Crystal  Functional  in-plane (ab) hole effective mass [m_e]  c-axis hole mass mh,c [m_e]
kesterite-type Cu2GeSe4Zn  DFT-r2SCAN  0.66  0.52